First-principles data

A H_i center in NaPO3 [P-1] (in the growth regime where the defect forms most readily) was studied in r²SCAN with HSE06 band edges, where its formation energy with Fermi level at valence band top (charge +1) equals -2.08 eV and its formation energy with Fermi level at valence band top (charge -1) equals 6.37 eV.
Within r2SCAN, a neutral Ru vacancy in RuAs [Pnma] (Ru-rich) is found to have a unrelaxed formation energy of 0.63 eV and a change of net moment of 0.8 μB.
Within r2SCAN, the (031) face of TaIr2Ge2 [Pnnm] (Ir2Ge-terminated, with Ta beneath) is found to have a surface energy of 1.63 J/m².
The (10-11) face of Fe3GaGe2 [P6/mmm] (terminated by 2 Fe, with Ge beneath) was studied in r2SCAN, where its work function equals 3.90 eV.